Computed values

Cl on O's site in tetragonal PbTiO3 (space group P4mm) (site 1b at 0.5 0.5 0.84) was studied in r²SCAN with HSE06 band edges (remark: further charges may be stable), where its (+/0) defect level above the top of the valence band equals 2.60 eV and its (+/0) defect level below the bottom of the conduction band equals 0.46 eV.

Within DFT-HSE06, nitrogen substituting for oxygen (N_{O}) in wolframite-type indium orthovanadate (space group P2/c, no. 13) (at (x, y, z) = (0.25, 0.12, 0.61), Wyckoff 4g) is found to have a (3+/2+) defect level above the top of the valence band of 0.86 eV, a (3+/2+) defect level below the bottom of the conduction band of 2.18 eV, a (2+/+) defect level above the top of the valence band of 1.70 eV, a (2+/+) defect level below the bottom of the conduction band of 1.34 eV, a (+/-) defect level above the top of the valence band of 1.84 eV and a (+/-) defect level below the bottom of the conduction band of 1.20 eV.

N on Te's site in Cu2CdSnTeSe3 (space group Cm) was studied in r²SCAN+rVV10 with HSE06 band edges, where its (0/-) defect level above the top of the valence band equals 0.04 eV and its (0/-) defect level below the bottom of the conduction band equals 0.56 eV.

Lithium substituting for cadmium (Li_{Cd}) in ordered Hg0.5Cd0.5Te0.5Se0.5 (space group R3m, no. 160) was studied in r²SCAN+rVV10 with HSE06 band edges, where its (0/-) defect level above the top of the valence band equals 0.03 eV and its (0/-) defect level below the bottom of the conduction band equals 0.38 eV.